* the gas-phase oxidative addition Mo(CH2CHCH2)Cp(CO) + NH3 → MoH(CH2CHCH2)(NH2)Cp(CO): transition-state theory with Eckart tunneling on PBE0-D3(BJ)//ωB97X-D3(BJ) (remark: the same calculation in ωB97M-V missed its lab check on rates; may be far slower at low pressure) decadic logarithm of the reaction rate constant in cm³ per molecule per second at 100 °C in the high-pressure limit -17.4, decadic logarithm of the reaction rate constant in cm³ per molecule per second at 200 °C in the high-pressure limit -16.7, decadic logarithm of the reaction rate constant in cm³ per molecule per second at 300 °C in the high-pressure limit -16.2, decadic logarithm of the reaction rate constant in cm³ per molecule per second at 400 °C in the high-pressure limit -15.8
* gas-phase protolysis Rh(Me-amd)(CO)2 + HCl → RhCl(CO)2 + HMe-amd, HMe-amd: N,N'-dimethylacetamidine, Me-amd: N,N'-dimethylacetamidinate: transition-state theory with Eckart tunneling on ωB97M-V//ωB97X-D3(BJ) (remark: this method missed its lab check on rates; overstated, as the saddle lies below the reactants; the pair may be trapped as a complex) decadic logarithm of the reaction rate constant in cm³ per molecule per second at 100 °C in the high-pressure limit -13.2, decadic logarithm of the reaction rate constant in cm³ per molecule per second at 200 °C in the high-pressure limit -12.3, decadic logarithm of the reaction rate constant in cm³ per molecule per second at 300 °C in the high-pressure limit -12.5, decadic logarithm of the reaction rate constant in cm³ per molecule per second at 400 °C in the high-pressure limit -12.7
* gas-phase ligand-exchange reaction SiBr₄ + AlCl₃ → SiBr₃Cl + AlBrCl₂: transition-state theory with Eckart tunneling on ωB97M-V//ωB97X-D3(BJ) (remark: not checked against measurements) decadic logarithm of the reaction rate constant in cm³ per molecule per second at 100 °C in the high-pressure limit -23.4, decadic logarithm of the reaction rate constant in cm³ per molecule per second at 200 °C in the high-pressure limit -21.6, decadic logarithm of the reaction rate constant in cm³ per molecule per second at 300 °C in the high-pressure limit -20.4, decadic logarithm of the reaction rate constant in cm³ per molecule per second at 400 °C in the high-pressure limit -19.5
* gas-phase abstraction Rh(EtCp)(chd) + H → Rh(cyclo[C(CH2CH2)CHCHCHCH])(chd) + H2, chd: 1,3-cyclohexadiene: transition-state theory with Eckart tunneling on PBE0-D3(BJ)//ωB97X-D3(BJ) (remark: not checked against measurements; the pair may be trapped as a complex) decadic logarithm of the reaction rate constant in cm³ per molecule per second at 100 °C in the high-pressure limit -14.5, decadic logarithm of the reaction rate constant in cm³ per molecule per second at 200 °C in the high-pressure limit -13.8, decadic logarithm of the reaction rate constant in cm³ per molecule per second at 300 °C in the high-pressure limit -13.2, decadic logarithm of the reaction rate constant in cm³ per molecule per second at 400 °C in the high-pressure limit -12.9
* silyl-transfer reaction Hf(CH₃O)₄ + Si₂H₆ → Hf(CH₃O)₃(SiH₃) + SiH₃OCH₃ in the gas phase: transition-state theory with Eckart tunneling on PW6B95-D3(BJ)//ωB97X-D3(BJ) (remark: not checked against measurements) decadic logarithm of the reaction rate constant in cm³ per molecule per second at 100 °C in the high-pressure limit -25.7, decadic logarithm of the reaction rate constant in cm³ per molecule per second at 200 °C in the high-pressure limit -23.4, decadic logarithm of the reaction rate constant in cm³ per molecule per second at 300 °C in the high-pressure limit -21.8, decadic logarithm of the reaction rate constant in cm³ per molecule per second at 400 °C in the high-pressure limit -20.6
* gas-phase conversion of B(CH₃)₃ to B(CH₃)₂(OCHO) via protonolysis by HCOOH with release of CH₄: transition-state theory with Eckart tunneling on ωB97M-V//ωB97X-D3(BJ) (remark: this method missed its lab check on rates) decadic logarithm of the reaction rate constant in cm³ per molecule per second at 100 °C in the high-pressure limit -20.8, decadic logarithm of the reaction rate constant in cm³ per molecule per second at 200 °C in the high-pressure limit -19.7, decadic logarithm of the reaction rate constant in cm³ per molecule per second at 300 °C in the high-pressure limit -18.9, decadic logarithm of the reaction rate constant in cm³ per molecule per second at 400 °C in the high-pressure limit -18.3
* the gas-phase oxidative addition IrCl(CO)3 + Si2H6 → Ir(SiH3)2Cl(CO)3: transition-state theory with Eckart tunneling on PW6B95-D3(BJ)//ωB97X-D3(BJ) (remark: the same calculation in ωB97M-V missed its lab check on rates; may be far slower at low pressure) decadic logarithm of the reaction rate constant in cm³ per molecule per second at 100 °C in the high-pressure limit -20.7, decadic logarithm of the reaction rate constant in cm³ per molecule per second at 200 °C in the high-pressure limit -19.4, decadic logarithm of the reaction rate constant in cm³ per molecule per second at 300 °C in the high-pressure limit -18.6, decadic logarithm of the reaction rate constant in cm³ per molecule per second at 400 °C in the high-pressure limit -17.9
* gas-phase abstraction reaction of O atoms with SiH₄ to give SiH₃ and OH: transition-state theory with Eckart tunneling on r²SCAN-D4//ωB97X-D3(BJ) (remark: a structure keeps a stray imaginary mode) decadic logarithm of the reaction rate constant in cm³ per molecule per second at 100 °C in the high-pressure limit -9.2, decadic logarithm of the reaction rate constant in cm³ per molecule per second at 200 °C in the high-pressure limit -9.2, decadic logarithm of the reaction rate constant in cm³ per molecule per second at 300 °C in the high-pressure limit -9.2, decadic logarithm of the reaction rate constant in cm³ per molecule per second at 400 °C in the high-pressure limit -9.2
* gas-phase conversion of SiH₂Cl₂ to SiHCl₂NHN(CH₃)₂ via protonolysis by (CH₃)₂NNH₂ with release of H₂: transition-state theory with Eckart tunneling on ωB97M-V//ωB97X-D3(BJ) (remark: this method missed its lab check on rates) decadic logarithm of the reaction rate constant in cm³ per molecule per second at 100 °C in the high-pressure limit -34.1, decadic logarithm of the reaction rate constant in cm³ per molecule per second at 200 °C in the high-pressure limit -30.3, decadic logarithm of the reaction rate constant in cm³ per molecule per second at 300 °C in the high-pressure limit -27.8, decadic logarithm of the reaction rate constant in cm³ per molecule per second at 400 °C in the high-pressure limit -25.9
* the gas-phase ligand exchange MoF5 + Si2H6 → MoHF4 + SiH3SiH2F: transition-state theory with Eckart tunneling on ωB97M-V//ωB97X-D3(BJ) (ωB97X-V for some structures) (remark: not checked against measurements) decadic logarithm of the reaction rate constant in cm³ per molecule per second at 100 °C in the high-pressure limit -20.8, decadic logarithm of the reaction rate constant in cm³ per molecule per second at 200 °C in the high-pressure limit -19.4, decadic logarithm of the reaction rate constant in cm³ per molecule per second at 300 °C in the high-pressure limit -18.6, decadic logarithm of the reaction rate constant in cm³ per molecule per second at 400 °C in the high-pressure limit -17.9
* gas-phase protolysis Al(CH3CH(CH3)O)(CH3)2 + HCOOH → Al(CH3CH(CH3)O)(HCOO)(CH3) + CH4: transition-state theory with Eckart tunneling on r²SCAN-D4//ωB97X-D3(BJ) (remark: the same calculation in ωB97M-V missed its lab check on rates; overstated, as the saddle lies below the reactants) decadic logarithm of the reaction rate constant in cm³ per molecule per second at 100 °C in the high-pressure limit -9.4, decadic logarithm of the reaction rate constant in cm³ per molecule per second at 200 °C in the high-pressure limit -9.4, decadic logarithm of the reaction rate constant in cm³ per molecule per second at 300 °C in the high-pressure limit -9.5, decadic logarithm of the reaction rate constant in cm³ per molecule per second at 400 °C in the high-pressure limit -10.0
* silyl-transfer reaction In(CH₃)₃ + SiH₂Cl₂ → In(SiHCl₂)(CH₃)₂ + CH₄ in the gas phase: transition-state theory with Eckart tunneling on r²SCAN-D4//ωB97X-D3(BJ) (remark: not checked against measurements) decadic logarithm of the reaction rate constant in cm³ per molecule per second at 100 °C in the high-pressure limit -30.6, decadic logarithm of the reaction rate constant in cm³ per molecule per second at 200 °C in the high-pressure limit -27.4, decadic logarithm of the reaction rate constant in cm³ per molecule per second at 300 °C in the high-pressure limit -25.2, decadic logarithm of the reaction rate constant in cm³ per molecule per second at 400 °C in the high-pressure limit -23.7
* gas-phase conversion of GeH₄ to GeH₃Cl via protonolysis by HCl with release of H₂: transition-state theory with Eckart tunneling on ωB97M-V//ωB97X-D3(BJ) (remark: this method missed its lab check on rates) decadic logarithm of the reaction rate constant in cm³ per molecule per second at 100 °C in the high-pressure limit -35.6, decadic logarithm of the reaction rate constant in cm³ per molecule per second at 200 °C in the high-pressure limit -30.5, decadic logarithm of the reaction rate constant in cm³ per molecule per second at 300 °C in the high-pressure limit -27.2, decadic logarithm of the reaction rate constant in cm³ per molecule per second at 400 °C in the high-pressure limit -24.8
* gas-phase reaction Si(CH3)3(OCH3) + SiF(OH)(OSiH3)2 → Si(CH3)3(OSiF(OSiH3)2) + CH3OH, second reactant: a molecular model of a silanol beside a fluoride; surface modeled: silica: transition-state theory with Eckart tunneling on PW6B95-D3(BJ)//ωB97X-D3(BJ) (remark: not checked against measurements) decadic logarithm of the reaction rate constant in cm³ per molecule per second at 100 °C in the high-pressure limit -30.1, decadic logarithm of the reaction rate constant in cm³ per molecule per second at 200 °C in the high-pressure limit -27.5, decadic logarithm of the reaction rate constant in cm³ per molecule per second at 300 °C in the high-pressure limit -25.7, decadic logarithm of the reaction rate constant in cm³ per molecule per second at 400 °C in the high-pressure limit -24.5
* gas-phase conversion of Ni(CH₂CHCH₂)₂ to Ni(CH₂CHCH₂)(CH₃O) via protonolysis by CH₃OH with release of CH₃CHCH₂: transition-state theory with Eckart tunneling on PBE0-D3(BJ)//ωB97X-D3(BJ) (remark: the same calculation in ωB97M-V missed its lab check on rates; part of the path wasn't followed, so the barrier may be higher) decadic logarithm of the reaction rate constant in cm³ per molecule per second at 100 °C in the high-pressure limit -20.2, decadic logarithm of the reaction rate constant in cm³ per molecule per second at 200 °C in the high-pressure limit -18.9, decadic logarithm of the reaction rate constant in cm³ per molecule per second at 300 °C in the high-pressure limit -18.0, decadic logarithm of the reaction rate constant in cm³ per molecule per second at 400 °C in the high-pressure limit -17.4
* gas-phase oxidative addition Rh(C2H4)Cp + H2O → RhH(C2H4)Cp(OH): transition-state theory with Eckart tunneling on PW6B95-D3(BJ)//ωB97X-D3(BJ) (remark: the same calculation in ωB97M-V missed its lab check on rates; may be far slower at low pressure) decadic logarithm of the reaction rate constant in cm³ per molecule per second at 100 °C in the high-pressure limit -19.3, decadic logarithm of the reaction rate constant in cm³ per molecule per second at 200 °C in the high-pressure limit -18.1, decadic logarithm of the reaction rate constant in cm³ per molecule per second at 300 °C in the high-pressure limit -17.3, decadic logarithm of the reaction rate constant in cm³ per molecule per second at 400 °C in the high-pressure limit -16.7
* gas-phase reaction MoCl5 + SiF(OSiH3)3 → MoCl4F + SiCl(OSiH3)3, second reactant: a molecular model of a fluoride; surface modeled: silica: transition-state theory with Eckart tunneling on ωB97M-V//ωB97X-D3(BJ) (remark: not checked against measurements) decadic logarithm of the reaction rate constant in cm³ per molecule per second at 100 °C in the high-pressure limit -27.7, decadic logarithm of the reaction rate constant in cm³ per molecule per second at 200 °C in the high-pressure limit -25.4, decadic logarithm of the reaction rate constant in cm³ per molecule per second at 300 °C in the high-pressure limit -23.8, decadic logarithm of the reaction rate constant in cm³ per molecule per second at 400 °C in the high-pressure limit -22.7
* gas-phase reaction MoO2Br2 + B(OH)(OSiH3)2 → MoO(OB(OSiH3)2)(OH)Br2, second reactant: a molecular model of boron's hydroxyl; surface modeled: silica: transition-state theory with Eckart tunneling on r²SCAN-D4//ωB97X-D3(BJ) (remark: not checked against measurements; part of the path wasn't followed, so the barrier may be higher) decadic logarithm of the reaction rate constant in cm³ per molecule per second at 100 °C in the high-pressure limit -25.7, decadic logarithm of the reaction rate constant in cm³ per molecule per second at 200 °C in the high-pressure limit -23.8, decadic logarithm of the reaction rate constant in cm³ per molecule per second at 300 °C in the high-pressure limit -22.5, decadic logarithm of the reaction rate constant in cm³ per molecule per second at 400 °C in the high-pressure limit -21.5
* the gas-phase addition MoO2I2 + NH3 → Mo(NH2O)(OH)I2: transition-state theory with Eckart tunneling on r²SCAN-D4//ωB97X-D3(BJ) (remark: not checked against measurements; part of the path wasn't followed, so the barrier may be higher; needs a change of spin, so may be far slower; may be far slower at low pressure) log10(k∞/cm³ molecule⁻¹ s⁻¹) at 100 °C on the triplet surface -56.8, log10(k∞/cm³ molecule⁻¹ s⁻¹) at 200 °C on the triplet surface -47.6, log10(k∞/cm³ molecule⁻¹ s⁻¹) at 300 °C on the triplet surface -41.7, log10(k∞/cm³ molecule⁻¹ s⁻¹) at 400 °C on the triplet surface -37.5
* gas-phase abstraction Ru(EtCp)(dmpd) + OH → Ru(cyclo[C(CH2CH2)CHCHCHCH])(dmpd) + H2O, dmpd: 2,4-dimethylpentadienyl: transition-state theory with Eckart tunneling on r²SCAN-D4//ωB97X-D3(BJ) (remark: not checked against measurements; overstated, as the saddle lies below the reactants; the pair may be trapped as a complex) decadic logarithm of the reaction rate constant in cm³ per molecule per second at 100 °C in the high-pressure limit -9.3, decadic logarithm of the reaction rate constant in cm³ per molecule per second at 200 °C in the high-pressure limit -9.5, decadic logarithm of the reaction rate constant in cm³ per molecule per second at 300 °C in the high-pressure limit -10.0, decadic logarithm of the reaction rate constant in cm³ per molecule per second at 400 °C in the high-pressure limit -10.5
* gas-phase conversion of SiH(CH₃)₃ to SiH(CH₃)₂(NHNH₂) via protonolysis by N₂H₄ with release of CH₄: transition-state theory with Eckart tunneling on PBE0-D3(BJ)//ωB97X-D3(BJ) (remark: the same calculation in ωB97M-V missed its lab check on rates) decadic logarithm of the reaction rate constant in cm³ per molecule per second at 100 °C in the high-pressure limit -39.3, decadic logarithm of the reaction rate constant in cm³ per molecule per second at 200 °C in the high-pressure limit -34.0, decadic logarithm of the reaction rate constant in cm³ per molecule per second at 300 °C in the high-pressure limit -30.5, decadic logarithm of the reaction rate constant in cm³ per molecule per second at 400 °C in the high-pressure limit -28.0
* O-atom transfer PtCl₂(CO)(g) + N₂O(g) → PtOCl₂(CO)(g) + N₂(g): transition-state theory with Eckart tunneling on PW6B95-D3(BJ)//ωB97X-D3(BJ) (remark: the same calculation in ωB97M-V missed its lab check on rates; needs a change of spin, so may be far slower; strong spin-orbit coupling is left out) log10 of the high-pressure rate constant k∞ (cm³ molecule⁻¹ s⁻¹) on the singlet potential energy surface at T = 100 °C -29.1, log10 of the high-pressure rate constant k∞ (cm³ molecule⁻¹ s⁻¹) on the singlet potential energy surface at T = 200 °C -25.7, log10 of the high-pressure rate constant k∞ (cm³ molecule⁻¹ s⁻¹) on the singlet potential energy surface at T = 300 °C -23.4, log10 of the high-pressure rate constant k∞ (cm³ molecule⁻¹ s⁻¹) on the singlet potential energy surface at T = 400 °C -21.7
* gas-phase reaction C6H5NH2 + Si(OCH3)(OSiH3)3 → Si(OH)(OSiH3)3 + C6H5NHCH3, second reactant: a molecular model of a methoxy group; surface modeled: silica: transition-state theory with Eckart tunneling on PW6B95-D3(BJ)//ωB97X-D3(BJ) (remark: not checked against measurements) decadic logarithm of the reaction rate constant in cm³ per molecule per second at 100 °C in the high-pressure limit -54.0, decadic logarithm of the reaction rate constant in cm³ per molecule per second at 200 °C in the high-pressure limit -46.1, decadic logarithm of the reaction rate constant in cm³ per molecule per second at 300 °C in the high-pressure limit -40.9, decadic logarithm of the reaction rate constant in cm³ per molecule per second at 400 °C in the high-pressure limit -37.3
* gas-phase ligand exchange SiH3N(CH3)2 + Al(C2H5)3 → SiH3CH2CH3 + Al(N(CH3)2)(C2H5)2: transition-state theory with Eckart tunneling on PW6B95-D3(BJ)//ωB97X-D3(BJ) (remark: not checked against measurements; overstated, as the saddle lies below the reactants) decadic logarithm of the reaction rate constant in cm³ per molecule per second at 100 °C in the high-pressure limit -17.1, decadic logarithm of the reaction rate constant in cm³ per molecule per second at 200 °C in the high-pressure limit -17.1, decadic logarithm of the reaction rate constant in cm³ per molecule per second at 300 °C in the high-pressure limit -16.9, decadic logarithm of the reaction rate constant in cm³ per molecule per second at 400 °C in the high-pressure limit -16.8
* gas-phase reaction H2O + Si(OH)3(Si(OH)3) → SiH(OH)3 + Si(OH)4, second reactant: a molecular model of an oxygen vacancy, which is an Si-Si bond; surface modeled: silica: transition-state theory with Eckart tunneling on r²SCAN-D4//ωB97X-D3(BJ) (remark: not checked against measurements) decadic logarithm of the reaction rate constant in cm³ per molecule per second at 100 °C in the high-pressure limit -30.7, decadic logarithm of the reaction rate constant in cm³ per molecule per second at 200 °C in the high-pressure limit -27.3, decadic logarithm of the reaction rate constant in cm³ per molecule per second at 300 °C in the high-pressure limit -25.0, decadic logarithm of the reaction rate constant in cm³ per molecule per second at 400 °C in the high-pressure limit -23.3
* the gas-phase addition MoOCl3 + SiH4 → Mo(SiH3)(OH)Cl3: transition-state theory with Eckart tunneling on PW6B95-D3(BJ)//ωB97X-D3(BJ) (remark: not checked against measurements; may be far slower at low pressure) decadic logarithm of the reaction rate constant in cm³ per molecule per second at 100 °C in the high-pressure limit -34.0, decadic logarithm of the reaction rate constant in cm³ per molecule per second at 200 °C in the high-pressure limit -29.9, decadic logarithm of the reaction rate constant in cm³ per molecule per second at 300 °C in the high-pressure limit -27.1, decadic logarithm of the reaction rate constant in cm³ per molecule per second at 400 °C in the high-pressure limit -25.1
* gas-phase reaction RuCp2 + Si(OH)(NH2)3 → Ru(OSi(NH2)3)Cp + CpH, second reactant: a molecular model of a silanol on nitride; surface modeled: silicon nitride: transition-state theory with Eckart tunneling on PBE0-D3(BJ)//ωB97X-D3(BJ) (remark: not checked against measurements; another of the model's groups binds in the highest saddle, which may lie too low; part of the path wasn't followed, so the barrier may be higher) decadic logarithm of the reaction rate constant in cm³ per molecule per second at 100 °C in the high-pressure limit -38.2, decadic logarithm of the reaction rate constant in cm³ per molecule per second at 200 °C in the high-pressure limit -33.4, decadic logarithm of the reaction rate constant in cm³ per molecule per second at 300 °C in the high-pressure limit -30.2, decadic logarithm of the reaction rate constant in cm³ per molecule per second at 400 °C in the high-pressure limit -28.0
* gas-phase protolysis Pt(CH3)3Cp + CH3OH → Pt(CH3O)(CH3)2Cp + CH4: transition-state theory with Eckart tunneling on PW6B95-D3(BJ)//ωB97X-D3(BJ) (remark: the same calculation in ωB97M-V missed its lab check on rates) decadic logarithm of the reaction rate constant in cm³ per molecule per second at 100 °C in the high-pressure limit -40.8, decadic logarithm of the reaction rate constant in cm³ per molecule per second at 200 °C in the high-pressure limit -35.4, decadic logarithm of the reaction rate constant in cm³ per molecule per second at 300 °C in the high-pressure limit -31.8, decadic logarithm of the reaction rate constant in cm³ per molecule per second at 400 °C in the high-pressure limit -29.3
* the gas-phase reaction Hf(CH3)2Cp2 + SiH3OH → Hf(OSiH3)(CH3)Cp2 + CH4, second reactant: a molecular model of a lone silanol, in its smallest model; surface modeled: silica: transition-state theory with Eckart tunneling on ωB97M-V//ωB97X-D3(BJ) (remark: not checked against measurements) decadic logarithm of the reaction rate constant in cm³ per molecule per second at 100 °C in the high-pressure limit -18.6, decadic logarithm of the reaction rate constant in cm³ per molecule per second at 200 °C in the high-pressure limit -18.1, decadic logarithm of the reaction rate constant in cm³ per molecule per second at 300 °C in the high-pressure limit -17.8, decadic logarithm of the reaction rate constant in cm³ per molecule per second at 400 °C in the high-pressure limit -17.5
* the gas-phase oxidative addition WCp2 + SiH4 → WH(SiH3)Cp2: transition-state theory with Eckart tunneling on PBE0-D3(BJ)//ωB97X-D3(BJ) (remark: the same calculation in ωB97M-V missed its lab check on rates; spin-contaminated; needs a change of spin, so may be far slower; may be far slower at low pressure; strong spin-orbit coupling is left out) log10 of the high-pressure rate constant k∞ (cm³ molecule⁻¹ s⁻¹) on the singlet potential energy surface at T = 100 °C -16.8, log10 of the high-pressure rate constant k∞ (cm³ molecule⁻¹ s⁻¹) on the singlet potential energy surface at T = 200 °C -16.0, log10 of the high-pressure rate constant k∞ (cm³ molecule⁻¹ s⁻¹) on the singlet potential energy surface at T = 300 °C -15.5, log10 of the high-pressure rate constant k∞ (cm³ molecule⁻¹ s⁻¹) on the singlet potential energy surface at T = 400 °C -15.0
* gas-phase conversion of WOF₄ to WOF₃I via protonolysis by HI with release of HF: transition-state theory with Eckart tunneling on CCSD(T)//ωB97X-D3(BJ) (remark: the same calculation in ωB97M-V missed its lab check on rates; its basis overbinds saddles with such heavy atoms, so the barrier is probably too low) decadic logarithm of the reaction rate constant in cm³ per molecule per second at 100 °C in the high-pressure limit -21.4, decadic logarithm of the reaction rate constant in cm³ per molecule per second at 200 °C in the high-pressure limit -19.6, decadic logarithm of the reaction rate constant in cm³ per molecule per second at 300 °C in the high-pressure limit -18.5, decadic logarithm of the reaction rate constant in cm³ per molecule per second at 400 °C in the high-pressure limit -17.6
* silyl-transfer reaction WO₂Cl₂ + SiH₄ → WO₂(SiH₃)Cl + HCl in the gas phase: transition-state theory with Eckart tunneling on r²SCAN-D4//ωB97X-D3(BJ) (remark: not checked against measurements) decadic logarithm of the reaction rate constant in cm³ per molecule per second at 100 °C in the high-pressure limit -35.1, decadic logarithm of the reaction rate constant in cm³ per molecule per second at 200 °C in the high-pressure limit -30.3, decadic logarithm of the reaction rate constant in cm³ per molecule per second at 300 °C in the high-pressure limit -27.2, decadic logarithm of the reaction rate constant in cm³ per molecule per second at 400 °C in the high-pressure limit -24.9